DFT results

- CsLuTe2(11-20) (R-3m, No. 166), 4.4 Å film: DFT (r2SCAN) ionization energy 4.93 eV
- RbFeS2 (C2/c), (001) surface, 7.2 Å film: DFT (PBEsol) largest single-site spin moment (m_max) 2.150 μ_B, DOS near EF (about ±0.2 eV) 0.557 states/eV per atom, degree of spin polarisation around EF -77.57 %
- CdHg3Se4 (I-42m, No. 121), In_Cd, 1 in 4: PET-MAD-S 1.6 (machine-learned potential) energy of substitution -0.15 eV
- CdMn2Br6 (P-31m, No. 162), 2D sheet, 1 layer: BEEF-vdW (remark: doubtful: it includes the strain energy of another functional's geometry) E_f -1.00 eV atom⁻¹
- Ni8PtSi3 (P1, No. 1), far pair: rev-vdW-DF2 DOS near EF (about ±0.4 eV) 0.698 states/eV per atom
- RbAu3Si(11-20) (R3m, No. 160), 10.2 Å film: DFT (r2SCAN) E_vac − E_CBM 3.68 eV
- MoW2Mn6Si3 (C2/m, No. 12): HSEsol bulk modulus K 312 GPa
- α-zinc orthovanadate, Co_V, 1 in 4: DFT (r2SCAN) lattice constant a 6.068 Å, unit-cell edge length b 11.53 Å, c-axis lattice parameter 8.186 Å, mean dopant-site bond length (CN = 4) 1.755 Å, relative change in volume per atom -0.543 %
- RuCo5Al6 (Cmmm): PBEsol+SOC DOS near EF (about ±0.4 eV) 0.367 states/eV per atom
- Cd25Fe2S27 (I4mm, No. 107), middle pair: HISS net spin magnetic moment per cell 8 μ_B, largest single-site spin moment (m_max) 3.638 μ_B
- SrCo2Ga2, slab model of the (100) surface, about 10 Å thick, with Sn for the outermost Ga: DFT (r2SCAN) theoretical energy gap 0.00 eV
- Zr3RuAl3Ge2 (P31m, No. 157), Si_Ge, 1 in 6: BEEF-vdW DOS near EF (about ±0.4 eV) 0.551 states/eV per atom
- FePtNi (P4mm), neutral Pt-on-Fe antisite (14-fold site), 24-atom cell, from the pure elements: DFT (PBEsol) E_form 0.01 eV
- SrMo6S8 (R-3), Br substituting for S (3-fold site), 1 in 16: DFT (r2SCAN) lattice constant a 9.292 Å, c-axis lattice parameter 11.71 Å, mean dopant-site bond length (CN = 3) 2.582 Å, relative change in volume per atom 0.919 %
- LaAu (Pnma, No. 62): DFT (PBEsol) E_f -0.80 eV atom⁻¹
- SC16 gallium arsenide, Bi_As, 1 in 16: WC (remark: doubtful: it includes the strain energy of another functional's geometry) energy of substitution 0.83 eV